Calculated properties

We ran r2SCAN+SOC on a Sn dopant on an Ir site (Sn<sub>Ir</sub>) in CuIrCa<sub>2</sub>N (#123) (1 in 6) and found that its density of states within about 0.4 eV of the Fermi energy is 0.338 states/eV per atom.
We ran optB88-vdW on As substituting for C in CN (Pnnm) (1 in 16) and found that its total spin magnetic moment of the cell is 0.999 Bohr magnetons and its largest atomic spin magnetic moment is 0.195 Bohr magnetons.
We ran rMS-RPBEl on In<sub>2</sub>RhBa (001) (#63) (8.0 Å film) (remark: doubtful: it includes the strain energy of another functional's geometry) and found that its surface formation energy is 0.7 J/m^2.
When a neutral Cu vacancy in SrCuSi3 (I4mm) (25-atom cell) is calculated with DFT (r2SCAN), the mean radial shift ⟨Δr⟩ of the defect's first neighbours (negative if inward) is -0.024 Å and the greatest distance moved by any host atom is 0.198 Å.
When a neutral S vacancy (V<sub>S</sub>) (site 2 of 2) in a sheet of ZrS<sub>2</sub>Br<sub>2</sub> (30-atom cell) is calculated with DFT (r2SCAN) (remark: doubtful), the CBM depth below vacuum is 4.5 eV.
We ran MS0 on Y substituting for Sr in SrPd4Si (Pmma) (1 in 4) and found that its density of states within about 0.4 eV of the Fermi energy is 0.334 states/eV per atom.
We ran DFT (r2SCAN) on Ga<sub>3</sub>AlN<sub>2</sub>PSb (#44) and found that its average nearest-neighbor distance around Al (CN = 2) is 1.976 Å.
When a Mn dopant on a Cr site (Mn<sub>Cr</sub>) (next to 5 Cr and 7 Rh) in Rh<sub>4</sub>Cr<sub>3</sub> (#12) (16.7% Mn) is calculated with DFT (r2SCAN) (remark: doubtful), the density of states within about 0.4 eV of the Fermi energy is 0.925 states/eV per atom, the electron spin polarization in an energy window around E<sub>F</sub> is 21.42 %, the total spin magnetic moment of the cell is 5.362 Bohr magnetons and the largest atomic spin magnetic moment is 3.775 Bohr magnetons.
We ran DFT (LDA) on a (010) surface slab of Ga<sub>2</sub>PtCa (about 10 Å thick) and found that its workfunction is 3.0 eV.
When UPS (P4/nmm) is measured, the ordered moment is 1.6 μB (ZrSiS type, for U). We ran DFT-PBEsol on UPS (P4/nmm) and found that its density of states within about 0.4 eV of the Fermi energy is 1.565 states/eV per atom, its electron spin polarization in an energy window around E<sub>F</sub> is 60.80 % and its largest atomic spin magnetic moment is 1.662 Bohr magnetons.
We ran BLYP on BiAgSr (11-20) (#166) (7.5 Å film) and found that its calculated E<sub>g</sub> is 0.0 eV.
When a Ta dopant on a Ge site (Ta<sub>Ge</sub>) (7-fold site) in Pt<sub>3</sub>Ge<sub>2</sub> (#63) (1 in 12) is calculated with HSE03, the density of states within about 0.4 eV of the Fermi energy is 0.306 states/eV per atom.